Computed values

compound & symmetry & method & result \\
\hline
CaGe3S4 & Cmcm & DFT-r2SCAN & average QTAIM atomic volume of Ca 13.4 Å³; average QTAIM atomic volume of Ge 18.6 Å³; average QTAIM atomic volume of S 27.0 Å³ \\
Au1 Br6 I2 Rb1 & P-1 & r²SCAN+rVV10 & average QTAIM atomic volume of Rb 28.7 Å³; average QTAIM atomic volume of Au 23.6 Å³; average QTAIM atomic volume of I 43.3 Å³; average QTAIM atomic volume of Br 36.2 Å³ \\
Ga1 Hf1 Pt4 Zn2 & P4/mmm & DFT-r2SCAN & average QTAIM atomic volume of Hf 11.6 Å³; average QTAIM atomic volume of Pt 19.6 Å³; average QTAIM atomic volume of Zn 10.9 Å³; average QTAIM atomic volume of Ga 11.2 Å³ \\
Al1 Hf2 Ni3 & P63/mmc & DFT-r2SCAN & average QTAIM atomic volume of Hf 14.2 Å³; average QTAIM atomic volume of Ni 16.1 Å³; average QTAIM atomic volume of Al 8.3 Å³ \\
Ta2Ru3 & I4/mmm & DFT-r2SCAN & average QTAIM atomic volume of Ta 12.7 Å³; average QTAIM atomic volume of Ru 17.6 Å³ \\
Al1 O4 Rh1 & I41md & DFT-r2SCAN & average QTAIM atomic volume of Al 3.2 Å³; average QTAIM atomic volume of Rh 10.1 Å³; average QTAIM atomic volume of O 11.2 Å³ \\
titanium(III) oxide & Immm & r²SCAN+U & average QTAIM atomic volume of Ti 8.2 Å³; average QTAIM atomic volume of O 13.4 Å³ \\
Cu6 Ge2 La1 & P4/mmm & DFT-r2SCAN & average QTAIM atomic volume of La 21.5 Å³; average QTAIM atomic volume of Cu 12.9 Å³; average QTAIM atomic volume of Ge 19.1 Å³ \\
C14H15NO2 & P21 & r²SCAN+rVV10 & average QTAIM atomic volume of C 9.0 Å³; average QTAIM atomic volume of H 6.1 Å³; average QTAIM atomic volume of O 13.5 Å³; average QTAIM atomic volume of N 14.2 Å³ \\
C2 La1 Ru1 & Amm2 & DFT-r2SCAN & average QTAIM atomic volume of La 20.2 Å³; average QTAIM atomic volume of Ru 18.4 Å³; average QTAIM atomic volume of C 11.2 Å³ \\
Sc3FeGa3Ge2 & P-62m & DFT-r2SCAN & average QTAIM atomic volume of Sc 11.5 Å³; average QTAIM atomic volume of Fe 16.3 Å³; average QTAIM atomic volume of Ga 17.3 Å³; average QTAIM atomic volume of Ge 24.8 Å³ \\
C2 Dy1 Fe1 & Amm2 & DFT-r2SCAN & average QTAIM atomic volume of Dy 14.8 Å³; average QTAIM atomic volume of Fe 12.3 Å³; average QTAIM atomic volume of C 11.1 Å³ \\
Bi2 K2 Na1 Sc1 & Ibam & r²SCAN+rVV10 & average QTAIM atomic volume of K 26.0 Å³; average QTAIM atomic volume of Na 11.0 Å³; average QTAIM atomic volume of Sc 14.7 Å³; average QTAIM atomic volume of Bi 68.4 Å³ \\
strontium bismuth tantalate & Aea2 & DFT-r2SCAN & average QTAIM atomic volume of Sr 15.3 Å³; average QTAIM atomic volume of Bi 19.9 Å³; average QTAIM atomic volume of Ta 9.0 Å³; average QTAIM atomic volume of O 13.6 Å³ \\
F6 Hg1 K1 Rh1 & Imma & DFT-r2SCAN & average QTAIM atomic volume of K 24.1 Å³; average QTAIM atomic volume of Hg 18.6 Å³; average QTAIM atomic volume of Rh 12.1 Å³; average QTAIM atomic volume of F 15.4 Å³ \\
Ba1 In3 Zn1 & I4mm & DFT-r2SCAN & average QTAIM atomic volume of Ba 28.7 Å³; average QTAIM atomic volume of Zn 21.6 Å³; average QTAIM atomic volume of In 28.9 Å³ \\
Ag1 C3 Ti4 & P63/mmc & DFT-r2SCAN & average QTAIM atomic volume of Ti 8.9 Å³; average QTAIM atomic volume of Ag 23.5 Å³; average QTAIM atomic volume of C 12.8 Å³ \\
Co2 Mn1 & I4/mmm & DFT-r2SCAN & average QTAIM atomic volume of Mn 11.1 Å³; average QTAIM atomic volume of Co 12.1 Å³ \\
Ni5SiS2 & I4/mmm & r²SCAN+rVV10 & average QTAIM atomic volume of Ni 10.5 Å³; average QTAIM atomic volume of Si 10.7 Å³; average QTAIM atomic volume of S 20.6 Å³ \\
C6 Ta5 Zr1 & C2/m & DFT-r2SCAN & average QTAIM atomic volume of Zr 10.6 Å³; average QTAIM atomic volume of Ta 10.9 Å³; average QTAIM atomic volume of C 11.9 Å³ \\
Bi5 O12 Sn2 & C2/m & DFT-r2SCAN & average QTAIM atomic volume of Bi 18.2 Å³; average QTAIM atomic volume of Sn 10.0 Å³; average QTAIM atomic volume of O 14.5 Å³ \\
Ca2 Mo1 O4 & Pbca & r²SCAN+U & average QTAIM atomic volume of Ca 12.1 Å³; average QTAIM atomic volume of Mo 10.4 Å³; average QTAIM atomic volume of O 14.5 Å³ \\
Mo1 Ru7 & P-6m2 & DFT-r2SCAN & average QTAIM atomic volume of Mo 12.5 Å³; average QTAIM atomic volume of Ru 13.9 Å³ \\
C20H28MnNa2O26 & C2/m & r²SCAN+U+rVV10 & average QTAIM atomic volume of Na 8.7 Å³; average QTAIM atomic volume of Mn 10.2 Å³; average QTAIM atomic volume of H 2.2 Å³; average QTAIM atomic volume of C 7.7 Å³; average QTAIM atomic volume of O 17.7 Å³ \\